First-principles data

| Compound | Space group | Method | Remark | E_f [eV per atom] |
|---|---|---|---|---|
| molybdenum vanadium tin selenide MoVSn2Se8 | P2/m | r²SCAN+rVV10 | doubtful: it includes the strain energy of another functional's geometry | -0.45 |
| CMoN2Zr2 | P3m1 | PET-MAD-S 1.6 (machine-learned potential) | - | -1.24 |
| sodium cesium scandium fluoride Na2CsScF6 | I4/m | DFT-PBEsol | - | -3.12 |
| Al3AsSb2 | I-4m2 | DFT-r2SCAN | - | -0.35 |